{"formula": "NaCl-type scandium arsenide", "xc": "PBEsol", "formation energy [eV/atom]": -1.5, "measured": "formation enthalpy -65.2 kcal/mol (NaCl structure)"}
{"formula": "Cs2AuInI6", "sg": "Pmn21, no. 31", "xc": "PBE", "formation energy [eV/atom]": -0.9}